crystal, symmetry, case, functional, remark, result
TiGdSbO6, P312, -, HSE06 hybrid DFT, -, theoretical minimum direct band gap 4.75 eV
Ga2Ni4Ti3, P-3m1, "(01-12) slab, spin polarisation off", r2SCAN meta-GGA, -, electron work function 3.78 eV
Fe3Al2Si3, P-1, interstitial Ag, "r²SCAN, against HSE06's band edges", -, "donor level below the CBM 0.51 eV; ionization energy of the deepest defect level, measured from the nearer band edge 0.49 eV"
CrNb7Si8O32, I-42m, -, r2SCAN meta-GGA, -, mean atomic volume 10.5 A^3/atom
Be2MgTe3, Cmc21, -, HSE06 hybrid DFT, -, theoretical minimum direct band gap 3.33 eV; theoretical energy gap including spin-orbit interaction 2.84 eV
Pd3RbO6, C2/m, -, r2SCAN meta-GGA, -, formation energy -0.73 eV/atom
SnCdAg2Te4, I-42m, -, HSE06 hybrid DFT, -, formation energy -0.32 eV/atom
CaHf7O15, P1, -, "r²SCAN+U, scaled to measurement", -, Mn²⁺ emission energy (r2SCAN+U) 2.10 eV
Ga3ZnTi2, Cmmm, -, r2SCAN meta-GGA, -, net spin moment 0.00 μB/atom
Pr3HoO6, R-3, -, r2SCAN meta-GGA, -, crystal density 6.70 g/cc; decomposition energy ΔE_d (compound minus competing phases) -5 meV/atom
Sn2Au3Ca, C2/m, (101) slab, r2SCAN meta-GGA, -, surface formation energy 0.64 J m-2
SnZr2O5, Pmmn, -, r2SCAN meta-GGA, -, mean atomic volume 13.4 A^3/atom
Zr3TiN, C2/m, -, GGA-PBEsol, -, net spin moment 0.00 μB/atom
Rb2SeS, Cmcm, -, r²SCAN+rVV10, -, bulk modulus B_0 18 GPa
InCo2Er, Pmma, -, "PBEsol, harmonic", -, "lowest zone-centre optic phonon wavenumber calculated with PBEsol (negative when imaginary) 56 cm-1; highest zone-centre vibrational frequency in PBEsol neglecting LO–TO splitting 259 cm-1; min ω_ph(q) over cell-doubling q (PBEsol, < 0 if imaginary) 34 cm-1; GGA-PBEsol frequency of the leading phonon instability (negative, 0 if absent) 0 cm-1; upper edge of the PBEsol phonon spectrum 271 cm-1; average phonon wavenumber in GGA-PBEsol 138 cm-1"
Mg2GeSe4, Pnma, neutral magnesium vacancy, r2SCAN meta-GGA, -, change in total supercell magnetisation on introducing a vacancy 0.00 μB
Rh6CaSiSb3, P-6m2, -, r2SCAN meta-GGA, -, mean atomic volume 17.1 A^3/atom
ZnAl2S4, Fd-3m, "(100) surface, another cut", r2SCAN meta-GGA, may be polar, surface formation energy 0.87 J m-2
CuHg2BS4, I-4, -, HSE06 hybrid DFT, -, theoretical minimum direct band gap 1.29 eV; theoretical energy gap including spin-orbit interaction 1.30 eV
Rh2ThSi2, I4/mmm, -, r2SCAN meta-GGA, -, bulk modulus B_0 177 GPa
Mg5Te4Se, P3m1, -, evGW0, -, theoretical band gap 3.73 eV
Zr2TaC2, Pmmm, -, r2SCAN meta-GGA, -, mean atomic volume 14.6 A^3/atom
AcIr2In2, I4/mmm, -, r²SCAN+rVV10, -, crystal density 12.37 g/cc; decomposition energy ΔE_d (compound minus competing phases) -24 meV/atom; atomisation energy per atom 5.41 eV/atom; Fermi-level density of states 0.71 per eV per atom
VBa2Si2O8, P4bm, -, r2SCAN meta-GGA, the magnetic order is undecided, maximum atomic magnetic moment μ_max 0.70 μB; magnetic polarization J 0.00 T; energetic preference for ferromagnetism over the lowest-lying alternative ordering 0.0 meV per magnetic atom